DFT results

At the DFT (r2SCAN) level, silicon at the coincidence-lattice interface of molybdenum (110) with the (0001) face of β-phase Si₃N₄ (most favorable segregation site, 1 solute per 1.05 nm², supercell with 15:2 surface cells, rotation angle 19.5°, in-plane strains in Si₃N₄ of 3.6% and 1.5%) (remark: an idealized interface, with no sites tried inside the Si3N4) shows a shortest Si-Mo distance from the solute of 2.56 Å, a shortest Si-N distance from the solute of 3.20 Å, a shortest Si-Si distance from the solute of 3.53 Å, a Bader charge of the Si solute of -0.45 e and a Voronoi volume of the Si solute of 17.2 Å³.